## rhombohedral barium lanthanum ruthenium oxide Ba4LaRu3O12 (R-3m), Mo substitutional on Ru (site 1 of 2), 1 in 6
PBEsol results
remark: not the ground state
substitutional energy: -3.26 eV

## filled skutterudite SrRu4Sb12, As substitutional on Sb, 1 in 24
r²SCAN results
unit-cell edge length a: 9.326 Å
⟨d⟩ from the doped site to its 4 NNs: 2.690 Å
relative variation of the volume per atom: -0.976 %